Calculations on Ru impurity at the Σ9 (114)[1-10] symmetric tilt grain boundary in body-centered cubic W (one solute atom per 0.85 nm²) with PBEsol (remark: the same calculation in r2SCAN missed its lab check) yield an impurity segregation energy from substitutional solution in bulk tungsten, energetically most favourable site (negative if bound) of -1.42 eV.